First-principles data

Task: estimate the r2SCAN+rVV10 result for Ac2SiI2 (space group R-3m, #166) (calculated at 600 K).
Answer: frequency at 50% cumulative lattice thermal conductivity for 100 nm grains 37 cm⁻¹ and frequency at 90% cumulative lattice thermal conductivity for 100 nm grains 95 cm⁻¹

Task: estimate the r2SCAN+U+rVV10 result for CoMn2O6 (space group C2/m) (at 600 K).
Answer: frequency at 50% cumulative lattice thermal conductivity for 100 nm grains 177 cm⁻¹ and frequency at 90% cumulative lattice thermal conductivity for 100 nm grains 332 cm⁻¹

Q: What does r2SCAN+rVV10 give for BiSiTe3 (space group R-3, #148) (calculated at 600 K)?
A: The frequency at 50% cumulative lattice thermal conductivity for 100 nm grains is 28 cm⁻¹ and the frequency at 90% cumulative lattice thermal conductivity for 100 nm grains is 68 cm⁻¹.

Task: estimate the r2SCAN result for ScAlIrO6 (space group P-31c, #163) (calculated at 600 K).
Answer: frequency at 50% cumulative lattice thermal conductivity for 100 nm grains 89 cm⁻¹ and frequency at 90% cumulative lattice thermal conductivity for 100 nm grains 251 cm⁻¹

Task: estimate the r2SCAN result for CaIr(BO3)2 (space group R-3, #148) (calculated at 300 K).
Answer: frequency at 50% cumulative lattice thermal conductivity for 100 nm grains 98 cm⁻¹ and frequency at 90% cumulative lattice thermal conductivity for 100 nm grains 224 cm⁻¹

Task: estimate the r2SCAN result for NaDyPd6O8 (space group Pm-3) (at 600 K).
Answer: frequency at 50% cumulative lattice thermal conductivity for 100 nm grains 73 cm⁻¹ and frequency at 90% cumulative lattice thermal conductivity for 100 nm grains 198 cm⁻¹

Task: estimate the r2SCAN result for perovskite NaSbO3 (space group Pnma, #62) (calculated at 300 K).
Answer: frequency at 50% cumulative lattice thermal conductivity for 100 nm grains 107 cm⁻¹ and frequency at 90% cumulative lattice thermal conductivity for 100 nm grains 298 cm⁻¹

Q: What does r2SCAN give for La3AlO6 (space group Cmc21, #36) (calculated at 600 K)?
A: The frequency at 50% cumulative lattice thermal conductivity for 100 nm grains is 55 cm⁻¹ and the frequency at 90% cumulative lattice thermal conductivity for 100 nm grains is 344 cm⁻¹.

Q: What does r2SCAN+U give for CrWO3 (space group P21/c, #14) (calculated at 300 K)?
A: The frequency at 50% cumulative lattice thermal conductivity for 100 nm grains is 80 cm⁻¹ and the frequency at 90% cumulative lattice thermal conductivity for 100 nm grains is 154 cm⁻¹.

Task: estimate the r2SCAN+rVV10 result for Cd3Te2Se (space group Cc) (at 300 K).
Answer: frequency at 50% cumulative lattice thermal conductivity for 100 nm grains 28 cm⁻¹ and frequency at 90% cumulative lattice thermal conductivity for 100 nm grains 83 cm⁻¹

Q: What does r2SCAN+U give for Y2NiB4O10 (space group P21/c) (at 300 K)?
A: The frequency at 50% cumulative lattice thermal conductivity for 100 nm grains is 116 cm⁻¹ and the frequency at 90% cumulative lattice thermal conductivity for 100 nm grains is 361 cm⁻¹.

Q: What does r2SCAN give for Mg2ScTaO6 (space group R3, #146) (calculated at 600 K)?
A: The frequency at 50% cumulative lattice thermal conductivity for 100 nm grains is 82 cm⁻¹ and the frequency at 90% cumulative lattice thermal conductivity for 100 nm grains is 278 cm⁻¹.